Calculated properties

At the PBEsol on HSE06 geometries level, the Ga_Hf–Si_Hf pair in ordered Hf₀.₅Zr₀.₅O₂ [Pc, #7] (polar orthorhombic phase, Hf and Zr in alternate (001) planes, charge 0, spin 1/2, about C1 symmetry, nucleus: Hf with 7 O at 2.10 to 2.27 Å, 3.61 Å from the atom with the most spin) (remark: a lower, rearranged state exists) shows an integrated spin magnetization in the atom's Voronoi volume of 0.001 electrons.
According to HSE, the La_Hf–W_Hf pair in monoclinic hafnium oxide (charge -1, spin 1, about C1 symmetry, nucleus: La with 7 O at 2.24 to 2.45 Å, part of the defect, 3.36 Å from the atom with the most spin) (remark: hardly checked against measurements for such a metal; the isotropic part lacks core polarization) has a ¹³⁹La isotropic hyperfine coupling constant of 4.72 MHz and an axial component T of the ¹³⁹La A-tensor (A∥ = a_iso + 2T) of 0.56 MHz.
At the DD-r2SCAN level, Ge_Cd in zincblende cadmium telluride (net spin 0 μB at charge +2 and 1 μB at charge +1) (remark: such values missed their lab check) shows a vertical optical emission energy, conduction band to defect, charge +2 before capture of 0.80 eV, a vertical electron photoionization energy of the defect in charge state +1 of 1.58 eV, a photon energy of vertical emission on hole capture at charge +1, if radiative of 0.22 eV and an E_abs for hole photoemission to the valence band from q = +2 (vertical) of 1.00 eV.
According to r2SCAN on HSE06 geometries, the F_N–P_N pair in wurtzite gallium nitride (charge +1, spin 1/2, about C1 symmetry, nucleus: Ga with 2 N at 1.92 Å and 1 P at 2.23 Å, with the most spin) (remark: this charge is never the stable one; the isotropic part lacks core polarization; in a test radical the isotropic part was over 25% off the all-electron value) has a ⁶⁹Ga isotropic hyperfine coupling of 1302 MHz and a ⁶⁹Ga anisotropic hyperfine parameter b (A∥ = a + 2b) of 82.6 MHz.
According to r2SCAN+rVV10, the reaction HBr(g) → Br(surface) + 1/2 H2(g) on initially bare Al(100), after adsorbing 6.3 Br per nm² (1.27 nm² cell) (remark: this method missed its lab check; a rebuilt layer, which a real surface needn't reach) has an avg. reaction energy, zero to current coverage of -1.51 eV.
At the G0W0@ωB97X-D3(BJ)//ωB97X-D3(BJ) level, gaseous GeCl(NMe2) (name: chloro(dimethylamido)germanium) shows an IE of occupied level 1, numbered from the top with degenerate levels merged of 9.3 eV, an IE of occupied level 2, numbered from the top with degenerate levels merged of 9.7 eV, an IE of occupied level 3, numbered from the top with degenerate levels merged of 11.4 eV, an IE of occupied level 4, numbered from the top with degenerate levels merged of 12.4 eV, an IE of occupied level 5, numbered from the top with degenerate levels merged of 13.6 eV and an IE of occupied level 6, numbered from the top with degenerate levels merged of 14.3 eV.
At the GGA-PBEsol level, the band of the Si-O stretch of O bonded to Hf and Si (one mode per cell) at the reacting site after the step Hf-O-H* + GaMe3 → Hf-O-GaMe2* + CH4 (earlier: HfCl4 binds at O-H and loses Cl as HCl, then H2O replaces the grafted group's Cl with OH, releasing HCl (three times)) on α-cristobalite SiO₂(101) surface with 4.9 single silanol groups per nm² (1.6 nm² cell) (remark: not checked against measurements; the product may have lower forms; rough, from few k-points) shows a total in-plane IR intensity per cell (both components added) of 120 km/mol.
At the r2SCAN on r2SCAN+rVV10 geometries level, a surface F atom (bonded to 2 Al; level with the adsorbate-free surface's top heavy atom) beside reacted SiHCl3 (split into Cl2HSi (on O) and Cl (on Al)) on amorphous Al2O3 with 7.2 F per nm² (coverage 0.90 per nm²) (remark: one small patch, and a learned potential made the glass; the surface is metastable, as it has a lower form; other products may be lower) shows a Bader atomic charge q(F) in the electronic ground state of -0.87 e and a Bader charge on core-ionised F, counting the hole's positive charge of -0.04 e.
According to r2SCAN+rVV10, an SnS-type monolayer of PbSnS₂ (Sn and S above, Pb and S below) (uniform polarization reversal at fixed lattice, at the transition state) (remark: not checked against measurements) has a minimum Pb–S distance for 5-fold coordinated Pb of 2.63 angstrom, a distance from 5-coordinate Pb to its farthest S neighbor of 3.03 angstrom, a minimum Sn–S distance for 5-fold coordinated Sn of 2.57 angstrom and a distance from 5-coordinate Sn to its farthest S neighbor of 3.17 angstrom.
According to PBEsol on HSE06 geometries, Pb_Zr in monoclinic zirconia (charge -1, spin 1/2, about C1 symmetry, nucleus: Zr with 7 O at 2.00 to 2.28 Å, 3.95 Å from the atom with the most spin) (remark: this charge is never the stable one; the isotropic part is numerically unsure by about 3 MHz; the isotropic part lacks core polarization) has a ⁹¹Zr Fermi contact term A_iso of -2.62 MHz.
According to DD-PBE0 on HSE06 geometries, the B_C–Cl_C pair in 4H-silicon carbide [P6₃mc, #186] (4H polytype, charge +1, spin 1/2, on the hexagonal site of C and the quasi-cubic site of C, about Cs symmetry, nucleus: Si with 4 C at 1.88 to 1.91 Å and 1 Si at 2.62 Å, 2.62 Å from the atom with the most spin, mean of 2 alike) (remark: the isotropic part lacks core polarization) has an isotropic hyperfine interaction with the ²⁹Si nucleus of -25.1 MHz and an anisotropic ²⁹Si hyperfine constant b (A∥ = a + 2b) of -1.07 MHz.
According to rev-vdW-DF2, the surface reaction CH₃NC(CH₃)NCH₂(a) → CH₃NC(CH₃)N(a) + CH₂(a) on (Sc,Si)-terminated ScSi(010) in the c < a < b axis convention has a breaking C-N bond distance at the TS of 2.28 angstrom, a TS imaginary mode frequency with a frozen slab (absolute value) of 314 cm-1, a net atomic Bader charges summed over the adsorbate in the transition state of -1.64 e and a zero-point energy correction to the forward activation energy of -0.11 eV.
At the rev-vdW-DF2 level, antimony telluride [R3̄m, #166] (tetradymite structure) shows an a-axis lattice constant of 4.323 angstrom and a lattice parameter c of 30.561 angstrom.
At the HSE level, the Be_Ga–V_O pair in monoclinic gallium oxide (in its lowest form at each charge) (remark: not checked against measurements) shows a lowest eigenvalue of the elastic dipole tensor in charge state +1, with the Fermi level at the VBM (positive for lattice expansion) of -9.3 eV, an elastic dipole tensor, middle principal component, q = +1, EF at VBM, positive if the defect expands the lattice of -6.6 eV and an elastic dipole tensor, max. principal value (q = +1, EF at VBM, > 0 for expansion) of 1.6 eV.
According to HSE, an O vacancy near the interface of nitrided SiO2 on the polar faces of 4H-SiC (2.0 Å into the amorphous SiO2 from interface 1, the Si face, (0001), of 4H-SiC against nitrided SiO2, at a site bonded to 2 Si, Fermi level at the VBM of 4H-SiC, against O2 molecules) (remark: one site in one model; the carrier is trapped on other atoms nearby; its rebonding leaves an atom further out short of a bond; not checked against measurements) has a defect formation energy in charge state +1 of 3.46 eV.
At the HISS level, Ti_Mo in molybdenite (molybdenum disulfide) [P6₃/mmc, #194] (net spin 0 μB at charge 0 and 1 μB at charge -1) shows a ΔQ in the one-dimensional configuration coordinate diagram (0/-1) of 0.57 amu^½ Å and a max. atomic displacement, 0/-1 of 0.03 angstrom.
At the r2SCAN+rVV10 level, polar orthorhombic HfO₂ (space group 29) with cation-site La at 6.25% and compensating O vacancies on 1.56% of the O sublattice ((111) film at +1% biaxial strain, one quasi-random Hf30La2O63 cell, uniform polarization reversal through the tetragonal structure) shows a mean anion travel with respect to the cation sublattice of 0.511 angstrom and an effective anion charge averaged over the switching path of -1.93 e.
According to PW6B95-D3(BJ)//ωB97X-D3(BJ), the metathesis reaction NbI₅ + SiH(CH₃)₃ → NbHI₄ + SiI(CH₃)₃ in the gas phase (remark: not checked against measurements) has an enthalpy change of the reaction at 298 K of -6.3 kJ mol⁻¹.
According to rev-vdW-DF2, SiH₃Cl on the Si-terminated (111) surface of NiSi₂ precovered with 15.6 Ni/nm² (1.15 nm² cell) has a Bader charge on the adsorbate (net) of -0.10 e, an adsorbate-induced work function change of 0.01 eV and an upper end of the adsorbate's harmonic vibrational spectrum of 2134 cm-1.
According to r2SCAN+rVV10, the band of the symmetric stretch of H bonded to B and Mo (mixed with the antisymmetric stretch of H bonded to B and Mo; the highest in wavenumber of 3 such; one mode per cell) at the reacting site after the step BH3 → BH2* + H* on bare Mo(110) (1.1 nm² cell) (remark: the product may have lower forms) has a relative weight of the specified vibration in the band of 64 %.
According to r²SCAN, an O vacancy near the interface of SiO2 on Ge(001) (5.3 Å into the amorphous SiO2 from interface 2, at a site bonded to 2 Si) (remark: one site in one model; one charge is only metastable; the same calculation in HSE06 missed its lab check) has a +2/+1 CTL with respect to the VBM of Ge of -0.93 eV, a +2/0 CTL with respect to the VBM of Ge of -2.00 eV and a +1/0 CTL with respect to the VBM of Ge of -3.07 eV.
According to TASK, Ga_Hf point defect close to the interface of amorphous HfO₂ on amorphous InGaZn₄O₇ (1.0 Å into the amorphous HfO2 from interface 1, at a site bonded to 7 O) (remark: one site in one model; one charge is only metastable; the glass itself may hold the carrier; the same calculation in HSE06 missed its lab check) has a (0/-1) charge transition level above the VBM of amorphous InGaZn₄O₇ of -0.19 eV.
At the r²SCAN level, the V_Be–V_Be pair in wurtzite beryllium oxide [P6₃mc, #186] (in its lowest form at each charge) (remark: the spin is unsure; not checked against measurements) shows a lowest eigenvalue of the elastic dipole tensor in charge state -1, with the Fermi level at the VBM (positive for lattice expansion) of 1.4 eV, an elastic dipole tensor, middle principal component, q = -1, EF at VBM, positive if the defect expands the lattice of 6.4 eV and an elastic dipole tensor, max. principal value (q = -1, EF at VBM, > 0 for expansion) of 7.8 eV.
According to GGA-PBEsol, polar orthorhombic HfO₂ (space group 29) with cation-site Sc at 12.5% and compensating O vacancies on 3.12% of the O sublattice ((001) film at 0% biaxial strain, one quasi-random Hf28Sc4O62 cell, uniform polarization reversal with the polar and spacer layers swapping roles) (remark: the same calculation in r2SCAN+rVV10 missed its lab check; real films switch at far lower fields) has a homogeneous-switching coercive field from the path's steepest slope, forward of 10.9 MV/cm and an Ec (intrinsic, max. path slope, backward) of 12.9 MV/cm.